Q: What does r2SCAN+U give for MnCr2F8 (I-42m) (at 600 K)?
A: The phonon frequency at 50% of cumulative κ_lat (grain size 100 nm) is 93 cm^-1 and the phonon frequency at 90% of cumulative κ_lat (grain size 100 nm) is 257 cm^-1.

Task: estimate the DFT (r2SCAN) result for zircon-type holmium orthovanadate (at 300 kelvin).
Answer: phonon frequency at 50% of cumulative κ_lat (grain size 100 nm) 78 cm^-1 and phonon frequency at 90% of cumulative κ_lat (grain size 100 nm) 295 cm^-1

Q: What does r2SCAN+U give for CuCoCrO4 (P4122, no. 91) (at 600 kelvin)?
A: The phonon frequency at 50% of cumulative κ_lat (grain size 100 nm) is 126 cm^-1 and the phonon frequency at 90% of cumulative κ_lat (grain size 100 nm) is 325 cm^-1.

Q: What does DFT (r2SCAN) give for Mn2GaCr3Se8 (R-3m) (at 600 K)?
A: The phonon frequency at 50% of cumulative κ_lat (grain size 100 nm) is 51 cm^-1 and the phonon frequency at 90% of cumulative κ_lat (grain size 100 nm) is 129 cm^-1.